First-principles data

compound & case & theory & remark & result \\
\hline
p(2×2)-reconstructed clean Si(100) with buckled dimers & one impact of a neutral 35 eV Ar atom, normal incidence, aimed 0.1 Å from the topmost Si atom, impact parameters 0.10 Å to top-layer Si and 1.82 Å to Si lying 1.4 Å below the top, slab temperature 0 K, depth measured from the topmost host atom (negative above it) & r2SCAN molecular dynamics & one trajectory, not a mean & projectile depth at 1 fs -3.77 angstrom; projectile depth at 6 fs -3.12 angstrom; projectile depth at 11 fs -2.47 angstrom; projectile depth at 16.2 fs -1.82 angstrom; projectile depth at 22 fs -1.19 angstrom; projectile depth at 42 fs -0.58 angstrom \\
bare W(100) & one impact of a neutral 8 eV He atom, incident along the normal, on a line that passes 1.16 Å from W at the top and 1.63 Å from W at the top, slab at 0 K, depths below the host's highest atom, negative above it & r2SCAN molecular dynamics & one trajectory, not a mean & projectile depth at 23.8 fs -0.69 angstrom; projectile depth at 28.3 fs -1.20 angstrom; projectile depth at 32.1 fs -1.73 angstrom; projectile depth at 35.7 fs -2.26 angstrom; projectile depth at 39.2 fs -2.80 angstrom; projectile depth at 42.7 fs -3.33 angstrom \\